Calculated properties

| formula | symmetry | functional | result |
|---|---|---|---|
| orthorhombic InIr2Mg2 | Immm, no. 71 | r²SCAN | nearest neighbours (Ir–Ir) 2.49 Å; nearest neighbours (Ir–In) 2.66 Å; nearest neighbours (Mg–Ir) 2.77 Å |
| orthorhombic In2MgNaCl5 | Cmc21, no. 36 | r2SCAN+rVV10 | nearest neighbours (Mg–Cl) 2.46 Å; nearest neighbours (Na–Cl) 2.65 Å; nearest neighbours (In–Cl) 2.84 Å |